Simulation summary

## gaseous AsO2H, name: hydridodioxoarsenic
binary-encounter-Bethe (BEB) theory on Hartree-Fock orbitals with an ωB97M-V threshold results
remark: not checked against measurements
total electron-impact ionization cross section at 100 eV: 5.91 Å²
total electron-impact ionization cross section at 200 eV: 4.98 Å²
total electron-impact ionization cross section at 500 eV: 3.06 Å²
total electron-impact ionization cross section at 1000 eV: 1.89 Å²

## homogeneous gas reaction ReF6 + H → ReF5 + HF (abstraction by H)
transition-state theory with Eckart tunneling on CCSD(T)//ωB97X-D3(BJ) results
remark: not checked against measurements; strong spin-orbit coupling is left out; its basis overbinds saddles with such heavy atoms, so the barrier is probably too low
log₁₀ of the second-order rate constant (cm³ molecule⁻¹ s⁻¹) in the infinite-pressure limit at 100 °C: -15.0
log₁₀ of the second-order rate constant (cm³ molecule⁻¹ s⁻¹) in the infinite-pressure limit at 200 °C: -14.0
log₁₀ of the second-order rate constant (cm³ molecule⁻¹ s⁻¹) in the infinite-pressure limit at 300 °C: -13.3
log₁₀ of the second-order rate constant (cm³ molecule⁻¹ s⁻¹) in the infinite-pressure limit at 400 °C: -12.8

## monoclinic (P21/c) HfO2 with Gd on 6.25% of the cation sites and compensating vacancies on 1.56% of the O sites, clamped to the polar phase's (001) plane at +2% biaxial strain, in its own lowest orientation, one quasi-random Hf30Gd2O63 cell
r2SCAN+rVV10 results
average QTAIM atomic charge of Gd: 2.20 e
average QTAIM atomic charge of Hf: 2.72 e
average QTAIM atomic charge of O: -1.36 e

## bare Cu(111), inhibitor layer of hexamethyldisilazane (bound by SiMe3(NHSiMe3) → Si2C6H18N* + ½ H2), 1.48 nm² cell
rev-vdW-DF2//r2SCAN+rVV10 results
remark: r2SCAN+rVV10 missed its lab check on layers' densities and losses; the full layer is unfavourable at 200 °C and 100 Pa; this layer may not form
saturation density of molecules, until sites are exhausted or further molecules bind over 0.5 eV more weakly than the first: 2.7 molecules per nm²

## surface-bound SiI4 on silicon-terminated TaSi2(10-12)
detailed balance with unit sticking on r2SCAN+rVV10//rev-vdW-DF2 results
remark: the same calculation in rev-vdW-DF2 missed its lab check on binding energies; some starts fell apart, so it may be short-lived
common logarithm of the desorption rate coefficient k_des in s⁻¹ at 200 °C: 9.5
common logarithm of the desorption rate coefficient k_des in s⁻¹ at 300 °C: 10.7
common logarithm of the desorption rate coefficient k_des in s⁻¹ at 400 °C: 11.5

## clean NiAl(110), etch step NF3(g) → F (on 1 Al) + 2 F (each on 2 Al) + N (on 2 Al and 2 Ni) (NF3 breaking its N-F bond), 0.92 nm² cell
RPBE//r2SCAN+rVV10 results
remark: not checked against measurements
intrinsic activation energy (relative to the adsorbed reactant): 0.62 eV
transition state energy with respect to the separated reactants: 0.72 eV
energy barrier for the back reaction: 9.11 eV
overall barrier (largest rise from any state to a later one): 0.72 eV

## Ir on Pt's site beside a vacancy of Se in free-standing monolayer 1T-PtSe2
r2SCAN+rVV10 results
remark: depends on the cell's size; a lower bound, as the guest's own compounds aren't counted; not checked against measurements
E_form of the neutral defect, Pt-rich, Ir reference: fcc bulk: 2.15 eV
E_form of the neutral defect, Se-rich, Ir reference: fcc bulk: 1.62 eV

## gaseous NbFCl, name: chlorofluoroniobium
CCSD(T)//ωB97X-D3(BJ) results
remark: not checked against measurements; a ground state's spin is unsure
adiabatic electron affinity (EA_a): 1.23 eV
first VDE of the corresponding monoanion: 1.26 eV

## (2×1)-reconstructed Si(100) with OH/H-capped dimers (one of each per dimer), every OH on the same side of the row, etch step (*Si)2(*SiH)Si(OH) + H2O(g) → (*Si)(*SiH)Si(OH)2 + *SiH (H2O breaking the Si-Si back bond), 1.18 nm² cell
transition-state theory on RPBE//r2SCAN+rVV10 results
remark: r2SCAN+rVV10 missed its lab check on barriers
log10 of the rate of passing over the activation barrier in s⁻¹ per available site, gas reactant at 1 Torr, 25 °C: -22.8
log10 of the rate of passing over the activation barrier in s⁻¹ per available site, gas reactant at 1 Torr, 250 °C: -12.2
log10 of the rate of passing over the activation barrier in s⁻¹ per available site, gas reactant at 1 Torr, 600 °C: -6.5
log10 k_ads→TS (s⁻¹) at 25 °C, adsorbed state as reactant: -15.8
log10 k_ads→TS (s⁻¹) at 250 °C, adsorbed state as reactant: -3.7

## Hf_Zr at the 180° domain wall on (010) in polar orthorhombic ZrO2 (space group Pca2_1), with the tetragonal pattern reversed and the polar layers in register, which is locally Pbca, charge 0, defect at (0, 0, 0) of the non-polar parent's cell, one defect per 54 Å² of wall
HSE06 on r2SCAN+rVV10 geometries results
remark: not checked against measurements
binding energy of the defect to the domain wall, positive for attraction: 0.002 eV
absolute difference in defect energy between the two domains: 0.001 eV

## amorphous oxide of Ga and Zn in the atomic ratio 1:5, hydroxyl's O at interstitial H (charge -1; with two electrons trapped on metals)
r2SCAN ΔSCF results
remark: a learned potential made the glass; some sites may ionize in a larger cell; most sites include a lasting rearrangement of the glass; most sites are probably less stable than at charge +1
dispersion (1 s.d.) of oxygen 1s core-level shifts among 8 sites: 0.52 eV

## vapor-phase ligand metathesis of WOCl4 with AlH(CH3)2 giving WH(O)Cl3 and Al(CH3)2Cl
ωB97X-D3(BJ) results
relative entropy ΔS of the singlet TS in step 2 of 2 at 298 K and 1 bar (separated reactants as zero): -178.1 J/(mol K)
zero-point part of the activation enthalpy with respect to the separated reactants in step 2 of the 2-step singlet mechanism: 9.7 kJ/mol

## SiO2/Si0.75Ge0.25(110) system with the in-plane lattice parameter fixed to that of Si, Ge atom (bonded to 2 Si at 2.42 to 2.53 Å and 1 Ge at 2.47 Å; 2.0 Å from the defect's centre; 6.3 Å into the Si0.75Ge0.25 from the interface) at a Si vacancy (charge 0; 4.5 Å into the Si0.75Ge0.25 from the interface) in a stack
r2SCAN ΔSCF on HSE06 geometries results
remark: atoms' shifts narrowly missed their lab check; one small model of the interface
ΔEB(Ge 2p) relative to the same atom in the defect-free system: 0.02 eV

## the Σ73 (830)[001] symmetric tilt grain boundary in fcc Ir
r2SCAN meta-GGA results
remark: not checked against measurements
ideal work of separation: 4.83 J/m²

## Si substituting for Al at the metastable form of the coincidence interface of RuAl(110) with O-terminated α-quartz SiO2(0001), one solute atom per 1.26 nm², matched at 10:6 surface cells, rotated by 0°, SiO2 strained by 1.1% and -1%
r2SCAN meta-GGA results
remark: not checked against measurements; an idealized interface, with no sites tried inside the SiO2; the partner has distorted; the clean interface may be only metastable; may not be fully relaxed; the host has moments that may be an artifact; the interface was relaxed in a higher electronic state; the conductor would break within itself first; the fracture surfaces are metastable; the bare oxygen-rich face may have a lower form
energy to move a solute from a substitutional site in bulk RuAl to the RuAl fracture surface (negative if bound): -0.09 eV

## m-HfO2, Cr_Hf center, charge -2, spin 2, about C1 symmetry, nucleus: Cr with 4 O at 1.98 to 2.13 Å, part of the defect and with the most spin
HSE06 hybrid DFT results
remark: transition-metal guests' couplings missed their lab check; the orbital term is left out, and may be large
⁵³Cr hyperfine tensor eigenvalue with the smallest absolute value: 7.33 MHz
intermediate-magnitude principal value of the ⁵³Cr hyperfine tensor: 21.2 MHz
⁵³Cr A-tensor principal component of largest magnitude: 25.2 MHz
core spin-polarisation contribution to the ⁵³Cr Fermi contact term: 51.9 MHz

## low-cristobalite SiO2(101) (single-silanol coverage: 4.9 nm⁻²), band of the Si-O stretch of OH bonded to Si (mixed with the bend of OH bonded to Si; motion of the slab's own bonds; 4 modes per cell) at the reacting site before the step O-H* + HfCp(NMe2)3 → O-Hf(C5H5)(NMe2)2* + HNMe2, 1.6 nm² cell
DFT (PBEsol) results
remark: such values missed their lab check in r2SCAN+rVV10
intensity-weighted ⟨ν̃_harm⟩: 897 1/cm

## gas-phase dissociation Al(iPr)Cl → Al(iPr) + Cl
CCSD(T)//ωB97X-D3(BJ) results
remark: not checked against measurements
bond dissociation energy D_0: 3.62 eV

## surface reaction Al(CH3)2Cl2* + Rh(PF3)2* ⟶ Rh(CH3)(PF3)2* + Al(CH3)Cl2* on the Al/Rh-terminated RhAl(110) slab
harmonic transition-state theory on RPBE//rev-vdW-DF2 results
log10 of the forward rate constant in s⁻¹ at 200 °C, per site at unit coverages: -4.5
log10 of the forward rate constant in s⁻¹ at 300 °C, per site at unit coverages: -1.6
log10 of the forward rate constant in s⁻¹ at 400 °C, per site at unit coverages: 0.5
log10 kb (s⁻¹ per site, unit coverages) at 300 °C: 1.9

## the reaction CCHC(O)CHCC* → CCCHCO* + CHC* on Mo(110)
optB88-vdW//rev-vdW-DF2 results
remark: not checked against measurements
ΔE_rxn (species adsorbed separately): -0.39 eV

## gaseous GaO(OH), name: hydroxooxogallium
ωB97M-V//ωB97X-D3(BJ) results
O-centred 2p character of the orbital holding the additional electron in the structurally relaxed anion: 48 %
Ga-centred 4s character of the orbital holding the additional electron in the structurally relaxed anion: 27 %
Ga-centred 4p character of the orbital holding the additional electron in the structurally relaxed anion: 13 %
fraction of the relaxed anion's excess-electron orbital outside the occupied free-atom shells: 8 %
root-mean-square orbital radius r_rms of the excess electron (relaxed anion): 1.9 Å

## gaseous Ga(OH)3, name: trihydroxogallium
CCSD(T)//ωB97X-D3(BJ) results
remark: not checked against measurements
vertical IE: 11.90 eV
adiabatic ionization energy: 11.11 eV
adiabatic electron affinity (EA_a): 0.52 eV
first VDE of the corresponding monoanion: 1.96 eV

## cubic GaAs [F-43m, No. 216], copper interstitial at the As-core 90-degree Shockley partial, Burgers vector 1/6⟨112⟩, line along ⟨110⟩, glide plane (111), core structure: glide set, with the double-period reconstruction, one defect per 16.0 Å of line
r2SCAN meta-GGA results
nearest-neighbour distance of Cu in the bulk, charge state +1: 2.49 Å
q_Löwdin(Cu), bulk, defect charge +1: 0.84 e

## gas-phase DEA pathway of W(NH2)3 with W(NH2)2⁻ as the ionic fragment and NH2 as the neutral fragment
CCSD(T)//ωB97X-D3(BJ) results
remark: not checked against measurements
thermochemical reaction threshold ΔE(0 K): 3.24 eV

## SiF2CH3 adsorbate on IrSi(011) with Si termination, indexed with axes b < a < c
optB88-vdW//rev-vdW-DF2 results
remark: the same calculation in rev-vdW-DF2 missed its lab check; some starts fell apart, so it may be short-lived
formation energy ΔEf with respect to gaseous CH4, SiH4, HF and H2: -3.68 eV

## GaN (P63mc) with Zn on 2.78% of the Ga sites (1.2×10²¹ cm⁻³), periodic array of neutral dopants, at the undoped r2SCAN lattice, no spin-orbit coupling
TASK on r2SCAN geometries results
remark: not checked against measurements
penetration of the Fermi level into the valence band: 0.125 eV
Fermi level position below the conduction band minimum: 3.022 eV

## 5-layer stack of WSe2 in AbA CaC AcA CaC AcA stacking, sites lettered from the bottom, anions in capitals
DFT-LDA results
remark: not checked against measurements
in-plane lattice constant held at the single-layer value: 3.252 Å
electrostatic potential jump from the vacuum below to the vacuum above: 66.2 mV
vertical electric polarisation P_2D (upwards taken as positive): 0.586 pC/m

## C [Fd-3m], Hg on C's site, net spin 1 μB at charge -1 and 0 μB at charge -2
HSE06 hybrid DFT results
(−1/−2) CTL above the VBM: 3.76 eV
(−1/−2) CTL below the CBM: 1.54 eV

## InN, Mo_i center
HSE06 hybrid DFT results
remark: this charge state isn't settled
nearest-neighbour Mo–N distance, charge state +5: 1.89 Å

## gas-phase protolysis WOCl4 + (CH3)3CNH2 → WO((CH3)3CNH)Cl3 + HCl
r2SCAN-D4//ωB97X-D3(BJ) results
remark: the same calculation in ωB97M-V missed its lab check on transition metals' reaction enthalpies
enthalpy change from reactants to products at 298 K: -10.1 kJ/mol

## a-InGaZnO (In:Ga:Zn = 1:3:2), O atom (neighbours Ga at 1.83 Å (which has 4 O), Zn at 1.91 Å (4 O), In at 2.16 Å (5 O); 2.75 Å from the defect) at an O vacancy holding two H (charge +1; as two H on metals; the missing O was bonded to 1 In, 1 Ga and 2 Zn; nearest metals Ga at 1.7 Å, Zn at 1.9 Å, Zn at 2.3 Å, In at 2.8 Å and Zn at 3.5 Å)
r2SCAN meta-GGA results
remark: a learned potential made the glass; this form is never the stable one in HSE06
spin-up minus spin-down s-electron count in the atomic PAW sphere: 0.001 electrons
p-orbital spin population in the atom's PAW sphere: 0.020 electrons

## clean TiN(100), reaction MoCl5 → MoCl4* + Cl* at a full inhibitor layer of thiophene (bound by thiophene → C4H3S* + ½ H2; 3.9 per nm²), less one molecule per cell,, 1.78 nm² cell
rev-vdW-DF2//r2SCAN+rVV10 results
remark: not checked against measurements; its electronic state is in doubt
ETS relative to the separated reactants: -2.85 eV
ΔETS = ETS(with inhibitor) − ETS(without inhibitor), best site on each surface: 1.98 eV
reaction energy to the adsorbed products, relative to the separated reactants: -3.45 eV